Simulation summary

At the rev-vdW-DF2 level, SnSi2C3 (P3m1) shows a ΔEf of 0.6 eV atom⁻¹.
According to SevenNet-0 (machine-learned potential), RuAgF₆ (No. 163) has a ΔEf of -1.6 eV atom⁻¹.
According to vdW-DF3-opt2, Ag3BiSe4 (Pc) (remark: doubtful: it includes the strain energy of another functional's geometry) has a ΔEf of 0.0 eV atom⁻¹.
According to r2SCAN, Ti5Se4 (I4/m) has a ΔEf of -1.2 eV atom⁻¹.
According to r2SCAN, Hf₃C₂ (No. 164) has a ΔEf of -0.9 eV atom⁻¹.
At the PBEsol+D3 level, In5GaP5As (P3m1) shows a ΔEf of -0.2 eV atom⁻¹.
According to vdW-DF3-opt2, Ca₂N (No. 166) has a ΔEf of -0.9 eV atom⁻¹.
According to PBEsol, V₃Re₂Al (No. 123) has a ΔEf of -0.3 eV atom⁻¹.